First-principles data

* TaW2SnS8 in Pmm2, no. 25: rev-vdW-DF2 calculated band gap 0.00 eV
* GaAlN2 in P3m1, no. 156: GW (G0W0@PBE) calculated band gap 4.31 eV
* Cd3SSeTe in Cm: HSE06 calculated band gap 0.84 eV
* TaNbSb2 in C2, no. 5: r²SCAN calculated band gap 0.00 eV
* ScGa2AlN4 in P3m1, no. 156, under biaxial strain of +3.6% in the (0001) plane: HSE06 calculated band gap 3.11 eV
* La3NbO7 in Cmcm, no. 63: HSE06@PBE calculated band gap 4.78 eV; vs expt.: La3NbO7 (phase not stated): band gap = 3.9 eV (powder)
* HfTaC2 in P2/m, no. 10: vdW-DF calculated band gap 0.00 eV
* HgCdSeTe in R3m, no. 160: PBEsol calculated band gap 0.00 eV